Computed values

When Mn2OsSn (space group F-43m, cubic) is calculated with PBEsol (remark: doubtful), the Debye temperature (elastic) is 376.7 K.